When orthorhombic Ba2YInSe5 in Cmc2_1, orthorhombic (+0.5% biaxial strain parallel to (001)) is calculated with r2SCAN, the maximum first-shell bond length around barium is 3.848 Å and the strain perpendicular to the (001) plane is -0.480 %.